Formula	System	Theory	Remark	Result
N-for-O substitution in a monoclinic HfO2(010) stack with Mo(110) electrodes on both sides	4.4 Å from the electrode's outer plane at interface 1, in the monoclinic HfO2, at a site bonded to 3 Hf, 9.4×10¹³ per cm²	r2SCAN	one site in one model; not checked against measurements	defect formation energy at the electrode Fermi level, referenced to N2 and O2 molecules 3.36 eV
C_O in an amorphous HfO2/amorphous SiO2 stack between TiN(001) electrodes with 1.7 excess O per nm²	10.6 Å from the electrode's outer plane at interface 1 (with the amorphous HfO2) and 1.6 Å from the boundary between the oxides, in the amorphous HfO2, at a site bonded to 3 Hf, 8.6×10¹³ per cm²	LAK	one site in one model; includes a wider rearrangement of the stack; a lone defect's would differ; not checked against measurements	formation energy at the electrode Fermi level, referenced to graphite and molecular O2 5.25 eV